Computed values

Calculations on monoclinic HfO2, space group P21/c, with La on 3.12% and Ta on 3.12% of cation sites (fully relaxed, single Hf30LaTaO64 SQS) with DFT-LDA (remark: not checked against measurements) yield an energy difference from the polar Pca2_1 phase, E − E(Pca2_1) of -39.8 meV per formula unit.
Calculations on La,Ge-codoped t-ZrO2 (P42/nmc) with 6.25% La and 3.12% Ge on the cation sublattice and 1.56% of O sites vacant for charge compensation (fully relaxed, single Zr29La2GeO63 SQS) with DFT-LDA (remark: the same calculation in r2SCAN+rVV10 missed its lab check) yield an energy difference from the polar Pca2_1 phase, E − E(Pca2_1) of -48.5 meV per formula unit.
Calculations on monoclinic ZrO2, space group P21/c, with Al on 12.5% and Nb on 12.5% of cation sites (fully relaxed, single Zr24Al4Nb4O64 SQS) with HSE06 on r2SCAN+rVV10 geometries (remark: not checked against measurements) yield an energy difference from the polar Pca2_1 phase, E − E(Pca2_1) of -58.6 meV per formula unit.
Calculations on aluminum and fluorine co-doped monoclinic HfO2 (P21/c) with cation-site and anion-site dopant fractions of 3.12% and 1.56% respectively (fully relaxed, single Hf31AlO63F SQS) with DFT-LDA (remark: not checked against measurements) yield an energy difference from the polar Pca2_1 phase, E − E(Pca2_1) of -49.5 meV per formula unit.
With HSE06 on r2SCAN+rVV10 geometries, we obtain for monoclinic (P21/c) HfO2 with Sn on 12.5% of the cation sites (stress-free, one quasi-random Hf28Sn4O64 cell) (remark: not checked against measurements) an energy difference from the polar Pca2_1 phase, E − E(Pca2_1) of -59.9 meV per formula unit.
With DFT (PBEsol), we obtain for 12.5 cat.% Y-doped ZrO2 in the m-phase (P21/c) with 3.12% of its O sites vacant for charge balance and the dopants progressively filling adjoining cation layers perpendicular to the b direction of the ferroelectric cell (Zr28Y4O62 cell at its equilibrium lattice parameters) (remark: not checked against measurements; the polar phase is strongly distorted) an energy difference from the polar Pca2_1 phase, E − E(Pca2_1) of -18.7 meV per formula unit.
With HSE06 on r2SCAN+rVV10 geometries, we obtain for tetragonal (P42/nmc) HfO2 with Sn on 3.12% of the cation sites and uncompensated vacancies on 3.12% of the O sites (stress-free, one quasi-random Hf31SnO62 cell) (remark: the same calculation in r2SCAN+rVV10 missed its lab check) an energy difference from the polar Pca2_1 phase, E − E(Pca2_1) of 42.4 meV per formula unit.
With HSE06 on r2SCAN+rVV10 geometries, we obtain for monoclinic (P21/c) HfO2 with Al on 6.25% of the cation sites and Ta on 6.25% of the cation sites (stress-free, one quasi-random Hf28Al2Ta2O64 cell) (remark: not checked against measurements) an energy difference from the polar Pca2_1 phase, E − E(Pca2_1) of -70.9 meV per formula unit.